First-principles data

- OH-terminated SiO2(101) (α-cristobalite, single silanols, 4.9 OH nm⁻²), etch step (*O)3SiF + CF4(g) → (*O)2SiF2 + *OCF3 (CF4 breaking the Si-O back bond), simulation box with 1.63 nm² in-plane area: r²SCAN+rVV10 μ_⊥(products adsorbed) − μ_⊥(initial surface) per cell, positive toward the vacuum -0.10 e Å
- Si0.5Ge0.5(100)-2×1 with one H saturating the dangling bond of each dimer atom, etch step (*GeH)(*Si)2SiF + HF(g) → (*GeH)(*Si)SiF2 + *SiH (HF breaking the Si-Si back bond), initial d(Si–F) = 1.62 Å, d(Si–Si) = 2.35 and 2.36 Å, d(Si–Ge) = 2.46 Å at the reacting Si, 2.36 Å bond cleaved, 1.22 nm² supercell: r²SCAN+rVV10 (remark: one random arrangement of the alloy) change in outward dipole moment per cell from the initial surface to the transition state -0.09 e Å, Hirshfeld charge on the reacting F atom at the transition state -0.14 e, Hirshfeld charge on the reacting H atom at the transition state 0.04 e, μ_⊥(products adsorbed) − μ_⊥(initial surface) per cell, positive toward the vacuum -0.09 e Å